With HISS, we obtain for the (010) face of orthorhombic Cd$_{2}$SnO$_{4}$ (9.9 Å thick) an ionization potential of 7.2 eV.
Calculations on KAlS$_{2}$ (#15) with PET-OMat-S (machine-learned potential) yield a bulk modulus K of 15 GPa.
With HSE12s+SOC, we obtain for Ca$_{2}$HgBr$_{6}$ (#12) a calculated lowest direct bandgap of 3.275 eV.
Calculations on Ag$_{4}$Hg$_{2}$Sn$_{2}$S$_{5}$ClSe$_{2}$ (#1) (small pair separation) with PET-OMat-S (machine-learned potential) yield a pair interaction energy E$_{int}$ (negative values indicate attraction) of -0.314 eV.